Calculated properties

Task: estimate the r2SCAN+rVV10 result for triclinic C18H14BrN3O2 [P-1, No. 2].
Answer: ΔH_f -0.08 eV/atom

Q: What does r2SCAN give for monoclinic VSb(SeO3)4 [P2_1/c, No. 14]?
A: The ΔH_f is -1.19 eV/atom.

Q: What does r2SCAN give for Sr3YSn12 [P4/mmm]?
A: The ΔH_f is -0.38 eV/atom.

Q: What does r2SCAN+U+rVV10 give for triclinic PbCrSn2Cl8 [P-1, No. 2]?
A: The ΔH_f is -1.19 eV/atom.

Task: estimate the r2SCAN result for orthorhombic ScHf2Pd4Ge4 [Immm, No. 71].
Answer: ΔH_f -0.76 eV/atom

Task: estimate the r2SCAN+rVV10 result for Rb2Sn2SbAs [P3m1].
Answer: ΔH_f -0.45 eV/atom

Q: What does r2SCAN+rVV10 give for monoclinic CsPbScTe3 [P2_1/m, No. 11]?
A: The ΔH_f is -1.10 eV/atom.

Q: What does r2SCAN give for monoclinic BaMgIn11 [C2/m, No. 12]?
A: The ΔH_f is -0.17 eV/atom.

Q: What does r2SCAN give for orthorhombic FeIr2 [Cmcm, No. 63]?
A: The ΔH_f is -0.09 eV/atom.

Task: estimate the r2SCAN result for monoclinic Sr3In3Ga [C2/m, No. 12].
Answer: ΔH_f -0.56 eV/atom

Task: estimate the r2SCAN result for monoclinic Ag2AuZn2 [C2/m, No. 12].
Answer: ΔH_f -0.10 eV/atom

Q: What does r2SCAN give for hexagonal Th7Co3 [P6_3mc, No. 186]?
A: The ΔH_f is -0.14 eV/atom.

Task: estimate the r2SCAN result for orthorhombic Y2Ni3Al9 [Cmcm, No. 63].
Answer: ΔH_f -0.59 eV/atom

Q: What does r2SCAN give for orthorhombic BaY2AgAu2In3 [Amm2, No. 38]?
A: The ΔH_f is -0.65 eV/atom.

Q: What does r2SCAN give for orthorhombic CeAgPa2O8 [F222, No. 22]?
A: The ΔH_f is -3.18 eV/atom.

Task: estimate the r2SCAN+rVV10 result for stannite Ag2ZnSnTe4.
Answer: ΔH_f -0.21 eV/atom

Q: What does r2SCAN give for monoclinic NiPd6Au2 [C2/m, No. 12]?
A: The ΔH_f is -0.04 eV/atom.

Q: What does r2SCAN+rVV10 give for tetragonal Tl2MnGaSe4 [I-4, No. 82]?
A: The ΔH_f is -0.60 eV/atom.

Task: estimate the r2SCAN result for AgMnAtO6 [P312].
Answer: ΔH_f -0.72 eV/atom

Task: estimate the r2SCAN result for orthorhombic Mg2Pd5Pt [Pbam, No. 55].
Answer: ΔH_f -0.49 eV/atom

Task: estimate the r2SCAN result for orthorhombic TiTa5Mo6 [Immm, No. 71].
Answer: ΔH_f -0.16 eV/atom

Task: estimate the r2SCAN result for monoclinic NaAlP2O7 [P2_1/c, No. 14].
Answer: ΔH_f -2.69 eV/atom

Q: What does r2SCAN give for Gd2OsB6 [Pbam]?
A: The ΔH_f is -0.64 eV/atom.

Q: What does r2SCAN+rVV10 give for monoclinic Rb3BaCe2S6 [C2/m, No. 12]?
A: The ΔH_f is -2.04 eV/atom.

Task: estimate the r2SCAN+rVV10 result for HfSbTe4 [C2/m].
Answer: ΔH_f -0.49 eV/atom

Q: What does r2SCAN+U+rVV10 give for triclinic NaMnBr5 [P-1, No. 2]?
A: The ΔH_f is -0.92 eV/atom.

Task: estimate the r2SCAN result for monoclinic Sr8Ca2La [C2/m, No. 12].
Answer: ΔH_f 0.05 eV/atom

Q: What does r2SCAN give for Rh14IrPt [Amm2]?
A: The ΔH_f is 0.02 eV/atom.

Q: What does r2SCAN give for monoclinic ScPt2Sn2 [P2_1/m, No. 11]?
A: The ΔH_f is -0.85 eV/atom.

Task: estimate the r2SCAN result for orthorhombic Sc3Co [P2_12_12_1, No. 19].
Answer: ΔH_f -0.13 eV/atom

Task: estimate the r2SCAN result for monoclinic Y6SnP3S2 [C2/m, No. 12].
Answer: ΔH_f -1.84 eV/atom

Q: What does r2SCAN+rVV10 give for monoclinic SbP3Se9 [Cc, No. 9]?
A: The ΔH_f is -0.01 eV/atom.